Co3Pt2Pd5 (P4/mmm) | PET-OMat-S (machine-learned potential) | lowest optical phonon at the zone centre (negative if imaginary) 44.36 cm⁻¹
Fe3Co2PdNi6 (Pmm2) | HSE06 | density of states within about 0.4 eV of the Fermi level 0.264 states/eV per atom | spin polarisation near the Fermi level -14.16 % | largest spin moment on one atom 3.521 μB